Simulation summary

Ca3SnN3 [R-3], temperature: 300
functional: DFT (PBEsol)
lattice thermal conductivity in its best direction at 300 K by the Boltzmann equation in PBEsol: 4.44 W/(m K)
mean lattice thermal conductivity with one isotope of each element at 300 K by the Boltzmann equation in PBEsol: 4.09 W/(m K)
share of the heat-carrying phonons' scattering that is by four-phonon collisions at 300 K by the Boltzmann equation in PBEsol: 6.5 %
free path beyond which half of the heat is carried at 300 K by the Boltzmann equation in PBEsol: 58.4 nm
lattice thermal conductivity along a at 300 K by the Boltzmann equation in PBEsol: 4.44 W/(m K)
lattice thermal conductivity along b at 300 K by the Boltzmann equation in PBEsol: 4.44 W/(m K)

YPtSb (yttrium platinum antimonide) [F-43m], temperature: 300
functional: DFT (PBEsol)
lattice thermal conductivity in its best direction at 300 K by the Boltzmann equation in PBEsol: 5.38 W/(m K)
mean lattice thermal conductivity with one isotope of each element at 300 K by the Boltzmann equation in PBEsol: 5.40 W/(m K)
share of the heat-carrying phonons' scattering that is by four-phonon collisions at 300 K by the Boltzmann equation in PBEsol: 6.5 %
free path beyond which half of the heat is carried at 300 K by the Boltzmann equation in PBEsol: 39.9 nm
lattice thermal conductivity along a at 300 K by the Boltzmann equation in PBEsol: 5.38 W/(m K)
lattice thermal conductivity along b at 300 K by the Boltzmann equation in PBEsol: 5.38 W/(m K)